First-principles data

Compound, Functional, Remark, d(Nb–S) to the nearest neighbour at q = +1 [Å], "Bader (QTAIM) charge of the Nb atom, q = +1 [e]", Overall spin moment when the charge is 0 [μB], d(Nb–S) to the nearest neighbour at q = 0 [Å], "Bader (QTAIM) charge of the Nb atom, q = 0 [e]", Overall spin moment when the charge is -1 [μB]
free-standing 2H-WS2 monolayer containing Nb_W beside V_S, DFT-HSE06, "such sites, shapes and spins missed their lab check", 2.42, 1.54, 1, 2.42, 1.55, 0.0